Simulation summary

Task: estimate the rVV10 result for a neutral Se vacancy defect (Vac$_{Se}$) (site 5 of 5) in TaHf$_{2}$SSe$_{5}$ (space group P3m1) (36 atoms per supercell, pure elements as reference).
Answer: formation energy 3.6 eV

Task: estimate the DFT-r2SCAN result for Ba on the La site (Ba$_{La}$) in Pd$_{4}$LaSe$_{2}$ (space group P4$_{2}$/mnm) (substitution level 1/4).
Answer: substitution energy 0.8 eV

Task: estimate the DFT-HSE06 result for Mo$_{6}$SrPS$_{7}$ (space group P1) (middle dopant–dopant configuration) (remark: doubtful: it includes the strain energy of another functional's geometry).
Answer: interaction energy of the pair (negative for attraction) -0.715 eV

Q: What does DFT-PBEsol give for Cd on the Sr site (Cd$_{Sr}$) (8-fold site) in strontium hafnate (space group Cmcm) (substitution level 1/8)?
A: The lattice constant a is 8.044 Å, the lattice constant b is 8.159 Å and the lattice constant c is 8.165 Å.

Task: estimate the DFT-HSE06 result for a (110)-cut slab of Cu$_{4}$Pd$_{4}$Mn (thickness t ≈ 11 Å (ordered-cell indices), Zn substitution at the outermost Cu sites).
Answer: work function 4.6 eV

Q: What does DFT-PBEsol give for AlGa$_{2}$PSb$_{2}$ (space group P1)?
A: The calculated widest gap near the Fermi level is 0.208 eV and the calculated gap between filled and empty levels is 0.208 eV.

Q: What does DD-PBE0 give for Nb on the vanadium site (Nb$_{V}$) in VHfF$_{6}$ (space group Fm-3m) (substitution level 1/4)?
A: The calculated widest gap near the Fermi level is 4.004 eV, the calculated gap between filled and empty levels is 4.004 eV and the largest spin moment on one atom is 2.735 μB.

Q: What does DFT-HSE06 give for Mg$_{5}$CaP$_{4}$ (space group P-3m1)?
A: The calculated widest gap near the Fermi level is 1.964 eV and the calculated gap between filled and empty levels is 1.964 eV.

Q: What does DFT-r2SCAN give for a (100)-cut slab of TiGeO$_{4}$ (thickness t ≈ 9 Å (ordered-cell indices), Sn substitution at the outermost Ti sites)?
A: The ionization potential is 6.8 eV.

Task: estimate the N12 result for Sc on the In site (Sc$_{In}$) in In$_{2}$Pt (space group Fm-3m) (substitution level 1/16).
Answer: density of states within about 0.4 eV of the Fermi level 0.443 states/eV per atom

Q: What does DFT-r2SCAN give for a neutral Ti vacancy defect (Vac$_{Ti}$) (next to 8 Al and 4 Ti) in Al$_{4}$AgTi$_{3}$ (space group P2/m) (simulation box of 32 atoms)?
A: The mean outward shift of the defect site's first shell of neighbours is -0.021 Å and the largest shift of a host atom is 0.050 Å.

Q: What does HSEsol+SOC give for a (10-10) film of AuGa (about 10 Å thick, with Si for the outermost Ga)?
A: The work function is 4.8 eV.

Task: estimate the vdW-DF-C09 result for the Ru$_{2}$NbZr(110) surface (space group Fm-3m) (9.0 Å slab) (remark: doubtful: it includes the strain energy of another functional's geometry).
Answer: surface energy 2.4 J/m²

Q: What does PET-OMAD-S (machine-learned potential) give for a neutral Zn vacancy defect (Vac$_{Zn}$) in Zn$_{4}$Pt$_{2}$Rh (space group I4/mmm) (28 atoms per supercell, pure elements as reference) (remark: doubtful: it relaxed to a cell whose proportions differ from the given one's by over 8%)?
A: The formation energy is 1.9 eV.

Q: What does OFR2 give for neutral Au on the Ta site (Au$_{Ta}$) (site 1 of 2) in AuTa$_{4}$C$_{2}$P (space group P-6m2) (simulation box of 32 atoms)?
A: The density of states within about 0.4 eV of the Fermi level is 0.411 states/eV per atom.

Task: estimate the HISS result for neutral Al on the Cr site (Al$_{Cr}$) in AlCr$_{4}$AgS$_{8}$ (space group F-43m) (simulation box of 28 atoms) (remark: not the ground state).
Answer: calculated widest gap near the Fermi level 2.325 eV, calculated gap between filled and empty levels 2.325 eV, net spin moment of the cell 21 μB and largest spin moment on one atom 3.011 μB

Q: What does DFT-PBEsol give for a neutral F interstitial in LaNiO6At (space group P312) (27-atom cell, from the pure elements)?
A: The formation energy is -1.6 eV.

Q: What does DFT-r2SCAN give for neutral Sc on the Ge site (Sc$_{Ge}$) in Fe$_{4}$Sc$_{3}$Ge$_{2}$Si$_{2}$ (space group Immm) (simulation box of 33 atoms) (remark: not the ground state)?
A: The mean outward shift of the defect site's first shell of neighbours is 0.118 Å and the largest shift of a host atom is 0.609 Å.

Task: estimate the DFT-HSE06 result for neutral Ru on the Cu site (Ru$_{Cu}$) in CuRu$_{2}$Nb (space group P4/mmm) (simulation box of 32 atoms).
Answer: density of states within about 0.4 eV of the Fermi level 0.566 states/eV per atom

Task: estimate the BEEF-vdW result for the (001) surface of ZnSb2 (space group P21/c) (4.3 Å film).
Answer: calculated band gap 0.5 eV

Q: What does r2SCAN+rVV10 give for the (10-11) surface of CoNi (space group R-3m) (8.5 Å film)?
A: The work function is 4.7 eV.

Task: estimate the optB88-vdW result for a sheet of Ag2HfCl6 (space group P-31m) (3 layers).
Answer: calculated band gap 2.6 eV

Task: estimate the HISS result for the Sn$_{2}$InNi$_{8}$(001) surface (space group Immm) (10.9 Å slab).
Answer: work function 4.6 eV

Task: estimate the DFT-PBEsol result for CuGe (space group P6$_{3}$/mmc).
Answer: density of states within about 0.2 eV of the Fermi level 0.340 states/eV per atom and mean Fermi velocity 10.81 10⁵ m/s

Q: What does HSE06+BSE give for ScYSe$_{2}$O$_{6}$F$_{2}$ (space group Pm)?
A: The binding energy of the lowest direct exciton is 1.260 eV, the energy of the lowest bright exciton is 4.085 eV and the refractive index at 589 nm with excitons is 1.917.

Task: estimate the DFT-HSE06 result for Cu on the Ni site (Cu$_{Ni}$) in NiPd$_{3}$Co$_{2}$ (space group Cm) (substitution level 1/6) (remark: doubtful: the cells may be in different spin or electronic states, so their differences needn't come from the stated change).
Answer: net spin moment of the cell 37.34 μB and largest spin moment on one atom 2.469 μB

Task: estimate the DFT-PBEsol result for the (11-20) rhombohedral Cs4ZnAs2 surface (space group R-3m) (15.4 Å thin film).
Answer: electron affinity 1.9 eV

Task: estimate the BEEF-vdW result for neutral Ti on the Te site (Ti$_{Te}$) in titanium monotelluride (space group P4/nmm) (32-atom simulation cell, Ti-rich chemical potentials) (remark: doubtful: it includes the strain energy of another functional's geometry).
Answer: formation energy 1.1 eV

Task: estimate the DFT-PBEsol result for Mg substituting for Hf in monoclinic HfO2 (space group P21/c) (1 in 8).
Answer: net spin moment of the cell 2 μB and largest spin moment on one atom 0.433 μB

Task: estimate the DFT (LDA) result for neutral Te on the Pb site (Te$_{Pb}$) (site 2 of 3) in SnPb$_{5}$Te$_{6}$ (space group P2/m) (24 atoms per supercell, pure elements as reference) (remark: doubtful: it includes the strain energy of another functional's geometry).
Answer: formation energy 1.7 eV

Task: estimate the r2SCAN+rVV10 result for MgCdSe2 (space group Cm).
Answer: volume 27 Å³ per atom

Task: estimate the r2SCAN+D3(BJ)-ATM+SOC result for CuRb$_{2}$Cs$_{3}$Sb$_{2}$ (space group R-3m).
Answer: volume 41 Å³ per atom